Calculations on a Ga atom (bonded to 4 O; 3.25 Å from the defect) at interstitial H (charge -1; as a hydroxyl; nearest metals Ga at 2.4 Å, Zn at 2.6 Å, In at 2.6 Å, Ga at 3.0 Å and Ga at 3.1 Å) in underdense amorphous InGaZnO4 of density 4.75 g/cm³ with LAK on r²SCAN geometries (remark: such values missed their lab check; a learned potential made the glass; metals trap two of the electrons, and in HSE06 such forms are almost never as stable as charge +1; includes a lasting rearrangement of the glass) yield a C_Q(⁷¹Ga) of 28.2 MHz.